DFT results

RhPtSb4 [P21/c]; r2SCAN; ωp: 3.39 eV; √⟨v_F²⟩: 4.38 ×10⁵ m/s; λ × ρ0: 20.7 ×10⁻¹⁶ Ω m²; lowest Drude plasma frequency: 3.15 eV; highest plasma frequency ωp in any direction: 3.65 eV; best-axis ρλ: 18.3 ×10⁻¹⁶ Ω m²
Zn2Cr5(PO4)6 [P-1]; r²SCAN+U; energy above the convex hull: 0.0 meV atom⁻¹; calculated density: 3.95 g/cm³